DFT results

La4SiTe3 (space group #139); r²SCAN+rVV10; magnetic moment: 0.00 μB per atom
Ba4Ti3Si3O16 (space group Cmc21); DFT (r2SCAN); magnetic moment: 0.00 μB per atom
V2Os (space group I4/mmm); DFT (r2SCAN); magnetic moment: 0.00 μB per atom
CaTeI (space group P21/c); r²SCAN+rVV10; magnetic moment: 0.00 μB per atom